Computed values

PBEsol predicts that zinc at the gallium position (Zn_Ga) in Ti5Ga3 [No. 193] (8.33% Zn) has a density of states within about 0.4 eV of the Fermi level of 1.012 states/eV per atom.
PBE gives alpha-quartz silica(0001) (7.4 Å film) an ionization potential of 8.42 eV. Experiment gives SiO2 (amorphous) an ionisation energy of 9.4 eV.
r2SCAN gives BaTiTe3 [No. 194] a formation energy of -1.27 eV per atom.
PBE gives carbon at the nitrogen position (C_N) in cubic aluminum nitride [No. 216] (1 in 16) a net spin moment of the cell of 1 μB and a largest spin moment on one atom of 0.315 μB.
EAM (force field) predicts that CoPt2Ni2 [No. 44] has a lowest optical phonon at the zone centre (negative if imaginary) of 76.07 cm⁻¹.
PBE gives NiZnInSb [No. 156] a volume of 19.7 Å³ per atom.
PBEsol gives hexagonal close-packed lutetium(11-20) (5.2 Å film) a surface energy of 1.25 J/m².
RPBE gives hcp gadolinium [No. 194] (remark: doubtful) a density of states within about 0.2 eV of the Fermi level of 0.881 states/eV per atom and a spin polarisation near the Fermi level of -17.05 %.